First-principles data

Q: What does r2SCAN give for Mg4Pd2In3 (space group C2/m)?
A: The elastic modulus c11 is 104 GPa, the elastic modulus c12 is 50.2 GPa, the elastic modulus c13 is 36.7 GPa, the elastic modulus c22 is 134 GPa, the elastic modulus c23 is 53.1 GPa and the elastic modulus c33 is 108 GPa.

Q: What does r²SCAN with spin–orbit coupling give for NaAl2O2(PO4) (space group C2/c)?
A: The SOC-induced valence-band spin splitting is 0.00 meV, the k-linear spin-splitting coefficient of the valence band is 0.00 eV Å, the conduction-electron spin splitting is 0.00 meV and the conduction-band spin-splitting coefficient α is 0.00 eV Å.

Q: What does r2SCAN give for Ho3Ni6Ga2 (space group Im-3m)?
A: The elastic modulus c11 is 172 GPa, the elastic modulus c12 is 85.0 GPa and the elastic modulus c44 is 72.6 GPa.

Q: What does r2SCAN give for Y2Ni3PtGe4 (space group P-4m2)?
A: The average Bader charge of Y is 1.75 e, the average Bader charge of Ni is -0.46 e, the average Bader charge of Pt is -1.16 e and the average Bader charge of Ge is -0.24 e.

Q: What does r2SCAN give for HfTiFe2Ir2Ga2 (space group P-4m2)?
A: The calculated band-gap energy is 0.18 eV.

Q: What does r2SCAN give for BaNiAl4 (space group Pmma)?
A: The shortest Ni–Al distance is 2.29 angstrom and the shortest Ba–Ni distance is 3.48 angstrom.

Task: estimate the r²SCAN+rVV10 result for BaYPdSe3 (space group P21/m).
Answer: formation energy -1.77 eV atom⁻¹

Q: What does r2SCAN give for K2TaTe3O12 (space group R-3m)?
A: The average atomic basin volume of potassium from Bader analysis is 23.8 Å3, the average atomic basin volume of tantalum from Bader analysis is 9.0 Å3, the average atomic basin volume of tellurium from Bader analysis is 9.0 Å3 and the average atomic basin volume of oxygen from Bader analysis is 15.6 Å3.

Q: What does r2SCAN give for Cu9ZnAl2 (space group P4/mmm)?
A: The ρλ product along the least favorable axis is 8.59 ×10⁻¹⁶ Ω m².

Q: What does r2SCAN give for Hf2TiZn5 (space group I4/mmm)?
A: The elastic modulus c11 is 200 GPa, the elastic modulus c12 is 49.3 GPa, the elastic modulus c13 is 107 GPa, the elastic modulus c33 is 130 GPa, the elastic modulus c44 is 91.9 GPa and the elastic modulus c66 is 35.0 GPa.

Task: estimate the r2SCAN result for AgZn2WO6 (space group C2/m).
Answer: shortest W–O distance 1.85 angstrom, shortest Zn–O distance 1.88 angstrom and shortest Ag–O distance 2.14 angstrom

Q: What does r2SCAN give for Y3NiGa2 (space group Pnma)?
A: The average atomic basin volume of yttrium from Bader analysis is 18.1 Å3, the average atomic basin volume of nickel from Bader analysis is 21.1 Å3 and the average atomic basin volume of gallium from Bader analysis is 30.8 Å3.

Q: What does r2SCAN give for TaCoSi (space group Pnma)?
A: The perceptual lightness L* is 77, the a* (CIELAB colour) is 0.00, the b* is 2 and the chroma in the CIE L*a*b* colour space is 2.

Q: What does r2SCAN give for Y4GaCTe (space group Cmcm)?
A: The D(E_F) is 0.56 per eV per atom.

Q: What does r²SCAN+U+rVV10 give for MnMo2O8 (space group P-1)?
A: The effective mass m_n* for electrons 2° away from [1−10] is 1.4 m0 and the effective mass of electrons in the [110] direction is 5.0 m0.

Task: estimate the r2SCAN result for Ti4Nb2Bi (space group C2).
Answer: average atomic basin volume of titanium from Bader analysis 14.2 Å3, average atomic basin volume of niobium from Bader analysis 22.0 Å3 and average atomic basin volume of bismuth from Bader analysis 29.6 Å3

Q: What does r2SCAN give for CaMg2Pd2 (space group I4/mmm)?
A: The σ_abs/V for a small spherical nanoparticle in water at λ = 400–700 nm is 29 μm²/μm³ and the σ_abs/V for a small spherical nanoparticle in water at λ = 700–1350 nm is 4.3 μm²/μm³.

Q: What does r²SCAN+rVV10 give for K2CaUTe4 (space group P2/m)?
A: The normalized first moment of the occupied Te 5s projected density of states about the VBM is -10.16 eV, the Te 5p orbital occupancy per atom is 4.9 and the normalized first moment of the occupied Te 5p projected density of states about the VBM is -1.73 eV.

Task: estimate the r2SCAN result for Sc3HfZn4 (space group P4/mmm) (remark: metallic, and in good metals electrons carry most of the heat).
Answer: κ_el at room temperature from the Wiedemann–Franz relation 21 W/m·K, bulk modulus divided by modulus of rigidity 1.80, longitudinal wave speed c_L 4.93 km/s, speed of sound (transverse waves) 2.79 km/s, mean acoustic wave velocity 3.10 km/s, T_D 350 K and κ_ph,min 0.84 W/m·K

Q: What does r²SCAN+rVV10 give for Y3In3UTe8 (space group R-3m)?
A: The energy above hull (E_hull) is 48 meV/atom, the cohesive energy is 4.23 eV atom⁻¹ and the density is 5.91 g/cc.

Q: What does r2SCAN give for WMo5 (space group Cmmm)?
A: The electronic density of states N(E_F) with SO coupling is 0.52 per eV per atom.

Q: What does HSE06 give for Na10CaSn12 (space group I-43m)?
A: The calculated E_g^dir is 1.03 eV, the calculated electronic band gap E_g with SOC included is 1.02 eV and the calculated lowest direct energy gap with spin–orbit effects is 1.03 eV.

Task: estimate the r2SCAN result for Ni5Cu2Zn2 (space group P-1).
Answer: nearest-neighbour Ni–Ni distance 2.46 angstrom, nearest-neighbour Cu–Cu distance 2.47 angstrom and nearest-neighbour Zn–Zn distance 2.50 angstrom

Task: estimate the r²SCAN+rVV10 result for Mg2Cd2Te3Se (space group C2).
Answer: bulk modulus divided by modulus of rigidity 3.11, longitudinal wave speed c_L 3.60 km/s, speed of sound (transverse waves) 1.71 km/s, mean acoustic wave velocity 1.92 km/s, T_D 180 K and κ_ph,min 0.39 W/m·K